Simulation summary

At the PET-OMat-S (machine-learned potential) level, TaFeCoSi (space group F$\bar{4}$3m) shows a bulk modulus K of 226 GPa.
At the DFT-PBEsol level, InHgBi2As2 (space group Pm) shows a bulk modulus K of 47 GPa.
According to DFT-HSE06, Sc$_3$Pt$_2$Zn (space group P4/mmm) has a bulk modulus K of 113 GPa.
According to DFT-PBEsol, Ni$_3$In$_2$Bi (space group P6/mmm) has a bulk modulus K of 116 GPa.
At the PET-MAD-S 1.6 (machine-learned potential) level, ZnHg$_4$SSe$_4$ (space group Imm2) shows a bulk modulus K of 51 GPa.
At the DFT-PBEsol level, SrYZn2Si2 (space group P-3m1) shows a bulk modulus K of 71 GPa.
According to DFT-r2SCAN, BeGeP2 (space group I-42d) has a bulk modulus K of 91 GPa.
At the DFT-PBEsol level, SrCaAu$_2$As$_2$ (space group Imm2) shows a bulk modulus K of 66 GPa.
At the DFT-PBEsol level, PtGe$_2$ (space group Fm$\bar{3}$m) shows a bulk modulus K of 131 GPa.
According to HISS, Y$_2$CuIn (space group Fm$\bar{3}$m) has a bulk modulus K of 67 GPa.
At the DFT-PBEsol level, Ga$_5$N$_4$As (space group Imm2) shows a bulk modulus K of 146 GPa.
At the PET-OMat-S (machine-learned potential) level, MgHgZnSe$_3$ (space group Pmm2) shows a bulk modulus K of 47 GPa.
At the PET-OMAD-S (machine-learned potential) level, Ga3AlP2As2 (space group Cmm2) shows a bulk modulus K of 73 GPa.
According to DFT-PBEsol, Zr$_4$AuAlN$_2$ (space group P$\bar{6}$m2) has a bulk modulus K of 160 GPa.
According to PET-MAD-S 1.6 (machine-learned potential), BaSI (space group Immm) has a bulk modulus K of 18 GPa.
At the MACE-MPA-0 (machine-learned potential) level, Y$_4$ZrSc$_3$P$_4$ (space group C2/m) shows a bulk modulus K of 84 GPa.
According to DFT-PBEsol, Ir2ZnGe (space group P4/mmm) has a bulk modulus K of 240 GPa.
At the PET-MAD-S 1.6 (machine-learned potential) level, MoRh2Al3 (space group P4/mmm) shows a bulk modulus K of 177 GPa.
According to DFT-PBEsol, CuSiAsS (space group R3m) has a bulk modulus K of 87 GPa.
According to DFT-HSE06, WPd$_2$In (space group P4/mmm) has a bulk modulus K of 188 GPa.
According to DFT-PBEsol, BaSrAl4O8 (space group P1) has a bulk modulus K of 80 GPa.
At the DFT-PBEsol level, NaCl-type CaTe shows a bulk modulus K of 41 GPa. Measurements on it find a bulk modulus of 42 GPa (rock-salt).
According to DFT-PBEsol, Li2SrCaAs2 (space group P-3m1) has a bulk modulus K of 45 GPa.
According to DFT-PBEsol, In$_2$SbAs (space group P$\bar{4}$m2) has a bulk modulus K of 49 GPa.